Simulation summary

Task: estimate the HSE12s result for Lu substituting for Nb in Nb in Im-3m (1 in 32).
Answer: density of states within about 0.4 eV of the Fermi level 1.206 states/eV per atom

Q: What does HSE06 give for Cu substituting for Zn (site 1 of 4) in Ta3MoZn8 in P3m1 (1 in 24)?
A: The density of states within about 0.4 eV of the Fermi level is 0.287 states/eV per atom.

Task: estimate the r2SCAN+SOC result for tetragonal Ru<sub>9</sub>WTa<sub>2</sub> in P4/mmm.
Answer: density of states within about 0.4 eV of the Fermi level 1.012 states/eV per atom

Q: What does HSE06 give for a neutral oxygen vacancy defect (next to 1 Ti) in tetragonal FeTiK<sub>2</sub>O<sub>6</sub> in P4mm (40 atoms per supercell)?
A: The density of states within about 0.4 eV of the Fermi level is 0.112 states/eV per atom, the spin polarisation near the Fermi level is 46.35 %, the net spin moment of the cell is 11.12 μB and the largest spin moment on one atom is 3.678 μB.

Task: estimate the mBEEF result for neutral V_{Rh} in monoclinic Ca2RhGeSn in #12 (supercell of 30 atoms).
Answer: density of states within about 0.4 eV of the Fermi level 0.465 states/eV per atom

Q: What does HSE06 give for tetragonal GaAgAu<sub>5</sub> in P4/mmm?
A: The density of states within about 0.4 eV of the Fermi level is 0.241 states/eV per atom.

Q: What does PBEsol give for a neutral calcium-on-tin antisite in tetragonal SnCa<sub>4</sub>P in P4/mmm (24 atoms per supercell)?
A: The density of states within about 0.4 eV of the Fermi level is 0.611 states/eV per atom.

Q: What does HSE06 give for a neutral O interstitial in Sr3Pd in Cmcm (24-atom cell)?
A: The density of states within about 0.4 eV of the Fermi level is 0.529 states/eV per atom.